r2SCAN+rVV10 run on a-(La2O3)0.457(Al2O3)0.267(TiO2)0.276 (remark: a learned potential made the glass; this method failed its lab check; its conductivities tend to be low) finished: Allen–Feldman thermal conductivity κAF at T = 600 K = 0.864 W/m-K